Calculated properties

We ran r²SCAN+SOC on a strontium dopant on an yttrium site in hexagonal Zn$_{3}$Ni$_{2}$Y [No. 191] (1 of 6 replaced) and found that its energy of substitution is 1.31 eV. When a (1 1 0)-oriented surface of tetragonal AgNbZr$_{2}$ [No. 123] (9.6 Å slab) is calculated with HSE06 (remark: doubtful), the density of states N(E) averaged over approximately E$_{F}$ ± 0.2 eV is 0.879 states/eV per atom.